Simulation summary

We ran DFT-PBE on the (11-20) surface plane of α-NaFeO2-type potassium bismuth sulfide (4.2 Å thick) and found that its ionisation energy is 4.55 eV. When the (10-11) surface plane of C (carbon) (space group R-3, #148) (hydrogen-terminated film, 7.1 Å thick) is calculated with DFT-PBEsol, the ionisation energy is 4.11 eV. When a 2D sheet of Ge4H (F substitution at the outermost H sites) is calculated with DFT-PBEsol, the ionisation energy is 6.79 eV. We ran PBE+D3(BJ) on a 2D sheet of InGaSe2 (space group P-3m1, #164) (2 ML) (remark: doubtful) and found that its ionisation energy is 5.77 eV. We ran DFT-PBE on the (010) surface plane of SnSiO4 (space group Cmmm, #65) (6.4 Å thick) and found that its ionisation energy is 7.53 eV. When the (10-10) surface plane of HgZnSe2 (space group P6_3mc, #186) (10.8 Å thick) is calculated with DFT-PBEsol, the ionisation energy is 5.32 eV. We ran DFT-r2SCAN on the (10-11) surface plane of BaCd2P2 (space group P-3m1, #164) (3.4 Å thick) and found that its ionisation energy is 4.01 eV. When the (100) surface plane of FeB2 (iron diboride) (space group Pnma, #62) (4.8 Å thick) is calculated with vdW-DF-cx, the ionisation energy is 5.49 eV.